Calculated properties

M08-HX run on Ag3AuSeTe (R3) finished: calculated smallest valence-to-conduction band gap at the same k-point = 4.107 eV
HISS run on BeCdSeTe (Pmm2), +0.5% biaxial strain in the (100) plane finished: calculated smallest valence-to-conduction band gap at the same k-point = 2.124 eV, total energy per atom referenced to zero strain = 0.480 meV/atom, mean biaxial stress (tension positive) = 0.600 GPa